First-principles data

InBAl₃Sb₅ [Imm2] by DFT (PBEsol) → softest optical mode frequency at q = 0 (negative if unstable) 33.08 cm^-1
In₂TaNbO₈ [P2] by DFT (PBEsol) → softest optical mode frequency at q = 0 (negative if unstable) 110.9 cm^-1, direction-averaged optical dielectric constant 5.149, static refractive index n(0) averaged over directions 2.269
MoNiCu [I4mm] by HSE06 hybrid DFT → softest optical mode frequency at q = 0 (negative if unstable) 158.7 cm^-1
PtCoO₂ [R-3m] by HSE06 hybrid DFT → softest optical mode frequency at q = 0 (negative if unstable) 170.2 cm^-1
AgGaCl₃Br [P1], uniaxial [100] strain of -1% by PET-OMAD-S (machine-learned potential) → softest optical mode frequency at q = 0 (negative if unstable) 31.19 cm^-1
LaNiGe2 [R-3m] by DFT-LDA → softest optical mode frequency at q = 0 (negative if unstable) 127.2 cm^-1
ordered Mg₀.₅Hg₀.₅S [P-4m2], uniaxial [100] strain of -3% by DFT (PBEsol) → softest optical mode frequency at q = 0 (negative if unstable) 46.37 cm^-1
hexagonal GaTe [P63/mmc] by DFT-LDA → softest optical mode frequency at q = 0 (negative if unstable) 23.19 cm^-1
2H-CuAlO₂ [P6₃/mmc] by rigid-ion Morse (force field) → softest optical mode frequency at q = 0 (negative if unstable) -83.14 cm^-1
Ag₂ZnSiS₄ [Pc], biaxially strained by -1.5% in the (010) plane by r2SCAN meta-GGA → softest optical mode frequency at q = 0 (negative if unstable) 32.82 cm^-1, direction-averaged optical dielectric constant 5.846, static refractive index n(0) averaged over directions 2.418
BaY₂O₄ [Fd-3m] by PET-OMat-S (machine-learned potential) → softest optical mode frequency at q = 0 (negative if unstable) 59.88 cm^-1
BaZnOPo [P6₃mc] by PET-MAD-S 1.6 (machine-learned potential) → softest optical mode frequency at q = 0 (negative if unstable) 36.34 cm^-1